{"formula": "monoclinic HfO2", "case": "Ba–vacancy complex (Ba_{Hf}–Vac_{O}), charge -3, spin 1/2, on the O site with 3 Hf at a mean 2.08 Å, about C1 symmetry, nucleus: O with 4 Hf at 2.13 to 2.23 Å, 5.32 Å from the atom with the most spin", "xc": "HSE06", "smallest-magnitude principal value of the ¹⁷O hyperfine tensor [MHz]": -7.55, "¹⁷O A-tensor eigenvalue of intermediate magnitude [MHz]": -7.94, "¹⁷O HFC principal value A_ii (greatest in magnitude) [MHz]": -10.1, "core-polarization contribution to the ¹⁷O isotropic hyperfine coupling constant [MHz]": 0.31}
{"formula": "oxygen-deficient In-doped rutile TiO2 (2 Ti-site In and 1 O vacancy in 16 f.u.)", "case": "lowest-energy ordering found, stress-free lattice, symmetry P1, ideal rutile axes chosen so that a ≤ b, single domain, mechanically clamped response at 0 K", "xc": "LDA", "remark": "the same calculation in r2SCAN+rVV10 missed its lab check; the rutile cell can't hold a distortion that may lower it; undoped rutile TiO2 comes out much too soft", "lowest principal static dielectric constant": 38.7, "intermediate principal component of the diagonalized static dielectric tensor": 76.1, "largest eigenvalue of the static dielectric tensor": 157}
{"formula": "an O vacancy near the interface of Al2O3 on In-terminated InAs(001)", "case": "0.4 Å into the amorphous Al2O3 from interface 1, the upper cation-terminated (001) face of InAs against Al2O3, total charge 0, reaction: the O vacancy + H2 → 2 H on its cations", "xc": "r2SCAN", "remark": "one path at one site in one model; the H2 is bound to the site; an end point may not be fully relaxed; may include a change elsewhere in the stack; the path dips below its start; the reactants have a lower arrangement; not checked against measurements", "forward barrier height [eV]": 0.04, "ΔE_rxn [eV]": -0.87}
{"formula": "amorphous In-Ga-Zn oxide (In:Ga:Zn = 10:1:1)", "case": "O atom (neighbours Ga at 1.93 Å (which has 4 O), In at 2.10 Å (4 O), In at 2.26 Å (5 O), In at 2.29 Å (4 O); 5.27 Å from the defect) at an O vacancy holding one H (charge 0; as H on metal; the missing O was bonded to 2 In and 1 Ga; nearest metals Ga at 2.1 Å, In at 2.4 Å, In at 2.8 Å, In at 3.2 Å and In at 3.5 Å)", "xc": "r2SCAN", "remark": "not checked against measurements; a learned potential made the glass; it may ionize in a larger cell; this form is never the stable one in HSE06", "Fermi contact coupling A_iso of ¹⁷O [MHz]": -97.0, "smallest-magnitude principal value of the ¹⁷O hyperfine tensor [MHz]": -87.0, "¹⁷O hyperfine tensor eigenvalue of second-largest magnitude [MHz]": -88.0, "largest-magnitude principal component of the oxygen-17 hyperfine interaction [MHz]": -117}
{"formula": "amorphous Ga-Zn mixed oxide with a molar Ga-to-Zn ratio of 2:1", "case": "O atom (bonded to 1 Ga and 2 Zn at 1.84 to 1.99 Å), quenched structure 5, no defects", "xc": "r2SCAN with semicore states", "remark": "such values missed their lab check; a learned potential made the glass", "¹⁷O NMR quadrupolar coupling parameter C_Q [MHz]": 5.40}
{"formula": "atomic chlorine adsorbed on the Si-terminated (111) surface of NiSi2 with 5.2 preadsorbed CH3 per nm²", "case": "surface cell area 1.15 nm²", "xc": "optB88-vdW//rev-vdW-DF2", "remark": "the same calculation in rev-vdW-DF2 missed its lab check on clean surfaces", "ΔE_ads (negative for stable adsorption) [eV]": -3.59, "ΔE_ads relative to the clean surface (positive = weaker adsorption) [eV]": -0.03}
{"formula": "O interstitial defect in the vicinity of the orthorhombic Hf0.5Zr0.5O2(100)/a-SiO2 interface", "case": "1.3 Å past interface 1 into the amorphous SiO2, for q = 0 bound to 1 O + 1 Si, for q = -2 bound to 1 Hf + 1 Si", "xc": "HISS", "remark": "one site in one model; the same calculation in HSE06 missed its lab check", "defect charge transition energy (0/-2) above the valence band edge of orthorhombic Hf0.5Zr0.5O2 [eV]": 2.82}
{"formula": "Ir", "sg": "Fm-3m, #225", "case": "cleavage through a sheet of Nb on Ir sites in the (111) plane, 3.91 Nb atoms/nm² (1 per 4 primitive surface cells), charge-neutral supercell, cleaved between atomic layers 2.22 Å apart", "xc": "RPBE on rescaled r2SCAN geometries", "remark": "not checked against measurements", "change in work of separation per Nb solute atom vs. the undoped crystal, without surface relaxation [eV]": 0.44, "maximum traction under rigid separation (estimated at the r2SCAN peak-traction opening) [GPa]": 37.8, "relative change in peak traction compared with the pure crystal, estimated at the r2SCAN peak opening [%]": 1.2}
{"formula": "gaseous HfF(NMe2)2", "case": "name: bis(dimethylamido)fluorohafnium", "xc": "binary-encounter-Bethe (BEB) theory on G0W0 levels//ωB97X-D3(BJ)", "remark": "not checked against measurements", "maximum total ionisation cross section by electron impact [Å²]": 23.4, "electron energy E_max at peak ionization cross section [eV]": 74}
{"formula": "wurtzite AlN", "sg": "P63mc", "case": "Mg on Al's site next to a vacancy of Al, charge 0, spin 1, about Cs symmetry, nucleus: N with 3 Al at 1.88 to 1.90 Å, 3.56 Å from the atom with the most spin, mean of 2 alike", "xc": "DD-PBE0 on HSE06 geometries", "remark": "the ground state is unsure; may be spin-contaminated", "a_iso(¹⁴N) [MHz]": 12.6, "axial part b of the ¹⁴N hyperfine interaction (A∥ = a_iso + 2b) [MHz]": 18.8, "e²Qq/h (¹⁴N) [MHz]": 5.82, "integrated spin magnetization in the atom's Voronoi volume [electrons]": 0.846}
{"formula": "gaseous SiFClBr2", "case": "name: dibromochlorofluorosilane", "xc": "binary-encounter-Bethe (BEB) theory on G0W0 levels//ωB97X-D3(BJ)", "remark": "not checked against measurements", "σ_ion (total, electron impact, 12 eV) [Å²]": 0.158, "σ_ion (total, electron impact, 15 eV) [Å²]": 1.96, "σ_ion (total, electron impact, 20 eV) [Å²]": 5.41, "σ_ion (total, electron impact, 30 eV) [Å²]": 10.1, "σ_ion (total, electron impact, 50 eV) [Å²]": 13.9, "σ_ion (total, electron impact, 70 eV) [Å²]": 14.5}
{"formula": "zinc-blende ZnS", "sg": "F-43m, #216", "case": "antisite S on the Zn sublattice, charge +1, Cs but nearly C2v symmetry, local vibrational mode: the highest of 3", "xc": "HSE06 at r2SCAN's lattice", "harmonic frequency calculated in the 64-atom host supercell with one k-point [cm⁻¹]": 437}
{"formula": "Al7BN8", "sg": "Cm, #8", "case": "W interstitial, ordered alloy, chemical potentials referenced to the elemental phases", "xc": "r2SCAN with HSE06 band edges", "remark": "a lower state may be missing; not checked against measurements", "defect formation energy E^f for a mid-gap Fermi level [eV]": 4.85, "stable charge state q at midgap E_F [e]": 0.00}
{"formula": "reaction Si3H8* + Cl* → SiH3SiH2SiH2* + HCl* on Ni-terminated δ-Ni2Si(100) (axes b < a < c) precovered with 5.7 Cl per nm²", "case": "surface cell area 1.05 nm²", "xc": "harmonic transition-state theory on RPBE//rev-vdW-DF2", "remark": "an adsorbed state may be short-lived; an adsorbate has partly split; the barrier may be too high, as the path starts above the reactants' lowest state; the layer rearranges into a higher form than its reference, and a lower one may exist; close to its periodic image, so may depend on the cell's size", "log10 k_b (s⁻¹ per site, unit coverages) at 300 °C": -5.3}
{"formula": "Re at an Mo site in a-MoN", "case": "avg. over sites", "xc": "RPBE on r2SCAN geometries", "remark": "not checked against measurements; a learned potential made the glass; only 1 site gave a value; sites were chosen for an easy hop of the host's atom", "impurity–vacancy binding energy with a neighboring V_Mo (positive values mean attraction) [eV]": 0.27, "ΔQ relative to Mo self-diffusion (ΔE_m − E_b, vacancy mechanism, E_b > 0 for attraction) [eV]": -0.08}
{"formula": "β-Ga2O3", "case": "Ca–Cl complex (Ca_{Ga}–Cl_{O}), charge +2, spin 1, on the Ga site with 4 O at a mean 1.84 Å and the O site with 3 Ga at a mean 1.91 Å, about C1 symmetry, nucleus: O with 3 Ga at 1.89 to 2.04 Å, 5.38 Å from the atom with the most spin", "xc": "DD-PBE0 on HSE06 geometries", "Fermi contact hyperfine coupling a_iso of ¹⁷O [MHz]": -27.1, "axial component of the ¹⁷O hyperfine tensor, (A∥ − A_iso)/2 [MHz]": -44.8, "¹⁷O quadrupolar coupling constant C_Q [MHz]": -6.30, "integrated spin magnetization in the atom's Voronoi volume [electrons]": 0.553}
{"formula": "HfSiO4", "sg": "I4_1/amd, #141", "case": "Ge substituting for Hf, charge +1, spin 1/2, about C1 symmetry, nucleus: Ge with 6 O at 1.89 to 2.01 Å, part of the defect, 2.91 Å from the atom with the most spin", "xc": "r2SCAN on HSE06 geometries", "integrated spin magnetization in the atom's Voronoi volume [electrons]": -0.002}
{"formula": "hydroxylated α-Al2O3(0001) (15.3 bridging OH/nm²)", "case": "band of the antisymmetric deformation of CH3 bonded to C (mixed with the scissor of CH2 bonded to two C; 2 modes per cell) at the reacting site after the step O-H* + Si(nPr)Cl3 → O-Si(nPr)Cl2* + HCl, cell area 1.4 nm²", "xc": "PBEsol", "remark": "not checked against measurements; the product may have lower forms; rough, from few k-points", "infrared intensity per cell, sum of the two in-plane polarizations [km/mol]": 5.5}
{"formula": "transition state of the gas-phase silylation Rh(EtCp)(cod) + SiH4 → Rh(SiH3)(cod) + EtCpH", "case": "singlet path, step 1 of 2; EtCpH: 1-ethylcyclopentadiene, cod: 1,5-cyclooctadiene", "xc": "ωB97X-D3(BJ)", "H–C distance (bond formed in the reaction) [Å]": 2.30, "Mayer bond index of the H-C bond that the reaction creates": 0.00}
{"formula": "Y-doped, O-deficient tetragonal HfO2 (P42/nmc) with Y on 12.5% of cation sites and compensating vacancies on 3.12% of O sites", "case": "coherent with the (001) plane of the polar phase at +2% biaxial strain, in its own most stable orientation, one SQS supercell (Hf28Y4O62)", "xc": "r2SCAN+rVV10", "remark": "the tetragonal cell is distorted, and is tetragonal only on average", "Y effective coordination number": 6.7, "mean bond length around Y [Å]": 2.307, "Hf effective coordination number": 6.4, "mean bond length around Hf [Å]": 2.131, "O effective coordination number": 3.3, "mean bond length around O [Å]": 2.148}
{"formula": "amorphous Ga-Zn mixed oxide with a molar Ga-to-Zn ratio of 1:1", "case": "O atom (bonded to 1 Ga and 3 Zn; 3.58 Å from the defect) at an O vacancy holding one H (charge +1; as H on metal; the missing O was bonded to 2 Ga and 1 Zn; nearest metals Ga at 1.8 Å, Zn at 2.0 Å, Ga at 2.8 Å, Ga at 3.5 Å and Ga at 3.6 Å)", "xc": "HSE06 on r2SCAN geometries", "remark": "such values missed their lab check; a learned potential made the glass; the sign means little, as η is near 1", "¹⁷O NMR quadrupolar coupling parameter C_Q [MHz]": -3.67}
{"formula": "TaSi2", "sg": "P6_222, #180", "case": "Cl trapped at a vacancy of Ta, Cl coordinated by 5 Si and 1 Ta", "xc": "RPBE on rescaled r2SCAN geometries", "remark": "not checked against measurements", "binding energy E_b between the vacancy and the Cl interstitial (zero-point vibrations omitted, positive if binding is favourable) [eV]": 3.93, "trapping energy of interstitial chlorine at the vacancy (positive if trapping is favourable, including r2SCAN zero-point energy) [eV]": 3.95}
{"formula": "a free-standing (011) film of 10 cation layers cut from polar orthorhombic (Pca21) ZrO2", "case": "polar axis c, bare", "xc": "LDA on r2SCAN+rVV10 geometries", "remark": "not checked against measurements; includes the effect of the field from its faces' net charge; it may have no barrier to the lower form; only metastable", "surface excess energy per unit area relative to the parent crystal, averaged over both sides [J/m2]": 2.002, "E_rel (reference: bulk monoclinic P21/c) [meV per cation]": 512.7}
{"formula": "(101) surface of α-cristobalite SiO2 with 4.9 Q³ silanols/nm²", "case": "band of the Si-O stretch of O bonded to Mo and Si (mixed with the Si-O stretch of OH bonded to Si; Mo-O stretch of O bonded to Mo and Si; one mode per cell) at the reacting site after the step O-MoCl4* + N2H4 → O-MoCl3(NHNH2)* + HCl (earlier: MoCl5 binds at O-H and loses Cl as HCl), cell area 1.6 nm²", "xc": "PBEsol", "remark": "not checked against measurements; the product may have lower forms", "infrared band strength per cell for out-of-plane polarisation [km/mol]": 420}